Calculated properties

| Compound | Space group | Functional | High-frequency dielectric constant calculated with r2SCAN |
|---|---|---|---|
| CuGaGeSiAs2P2 | P1 | r2SCAN, on the structure from HSE06 | 13.23 |
| SrGe5(P2Se6)3 | Pc | r2SCAN, on the structure from r2SCAN+rVV10 | 7.99 |